DFT results

In2RbCsO2 (Cm) was studied in SOGGA (remark: doubtful), where its ⟨ε∞⟩ equals 5.892 and its orientationally averaged refractive index in the long-wavelength limit equals 2.427.
Within DFT (r2SCAN), Sc3In2P2N3 (C2/m) (remark: doubtful: the cell and its end members may not have kept one structure) is found to have a mixing energy relative to In2Sc3N5 and In2Sc3P5 in the C2/m structure of 224.9 meV/atom.
Within WC, PtNb2 (I4/mcm) (+1.6% biaxial strain in the (001) plane, other dimensions held) is found to have a DOS within ~0.2 eV of EF of 0.972 states/eV per atom.
SnHfSSe3 (Cm) was studied in MN15-L (remark: doubtful), where its electron effective mass equals 0.43 mₑ.
BaY2S2Se2 (Cccm) was studied in r²SCAN0, where its computed bandgap equals 3.98 eV.
ThCr2Si2-type SrCo2Si2 (I4/mmm) was studied in DFT (r2SCAN), where its volume per atom equals 16.5 A^3/atom.
blue gold (In2Au) (+1% biaxial strain in the (110) plane, other dimensions held) was studied in DFT (r2SCAN), where its DOS within ~0.2 eV of EF equals 0.338 states/eV per atom, its mean carrier speed at the Fermi energy equals 12.01 10⁵ m/s, its energy difference ΔE with respect to the unstrained lattice equals 1.857 meV/atom and its mean in-plane normal stress in the tension-positive convention equals 1.329 GPa.
MnHgCd2S4 (R3m) was studied in hybrid DFT (HSE06) (remark: not the ground state; doubtful: it includes the strain energy of another functional's geometry), where its enthalpy of formation equals -0.73 eV atom⁻¹.
SnCdSSe (P-6m2) (on the lattice of CdPbSSe) was studied in DFT (r2SCAN), where its computed lowest direct bandgap equals 0.403 eV.
Within DFT-PBEsol, GaY4PS2 (P2/m) (remark: without LO-TO splitting) is found to have an ω_max(Γ) of 306 cm-1.
Within mTASK, B2 FeCo (-3% biaxial strain in the (111) plane, other dimensions held) is found to have a total magnetic moment per atom of 2.44 Bohr magnetons per atom. As measured, unstrained FeCo (Pm-3m) has a saturation moment per atom of 2.4 μB (nearly complete atomic order).
Within hybrid DFT (HSE06), SnHf2GeO8 (I-4m2) is found to have a computed bandgap of 5.04 eV.